Simulation summary

crystal; symmetry; case; method; remark; result
Pb3Mn4Ba2Ge; Amm2; -; PBEsol+DMFT; not the ground state; "max. long-lived d moment (PM state) 3.553 μ_B; max. d-shell μ_inst 3.685 μ_B"
TiCaO3; R-3; on the lattice of CaZrO3; PBEsol+DMFT; -; "max. long-lived d moment (PM state) 0.000 μ_B; max. d-shell μ_inst 1.163 μ_B"
Ru2HfSb; P4/mmm; -; PBEsol+DMFT; -; "max. long-lived d moment (PM state) 0.074 μ_B; max. d-shell μ_inst 1.447 μ_B; quasiparticle mass renormalisation 1.116"
γ′-GaNi3; -; -; PBEsol+DMFT; -; "max. long-lived d moment (PM state) 0.167 μ_B; max. d-shell μ_inst 1.012 μ_B; quasiparticle mass renormalisation 1.737"